Calculated properties

| formula | case | functional | result |
|---|---|---|---|
| Y2O3 model cluster Y(OH)F(H2O)-OY(OH)2(H2O) at the second transition state of its yttrium–oxygen bond scission by HF in aqueous medium | 3 further explicit waters, etchant at 1 mol/L, a path on which the metal first binds the new group; at this point: Y-O breaks | ωB97M-V/SMD//B3LYP-D4 | Y-O Wiberg bond order (bond to the leaving group) 0.08; intrinsic atomic orbital charge on the central Y 1.54 e; intrinsic atomic orbital charge on the leaving O -0.85 e |
| intermediate (local minimum) of Y-O bond breaking in YF2(H2O)-OY(OH)2(H2O) (Y2O3 cluster model) by HF and H3O⁺ in water | 3 further explicit waters, etchant at 1 mol/L, its parts already together, a path on which the metal first binds the new group; at this point: with the bond whole and a new group other than water on the metal | ωB97M-V/SMD//B3LYP-D4 | Y-O Wiberg bond order (bond to the leaving group) 0.45 |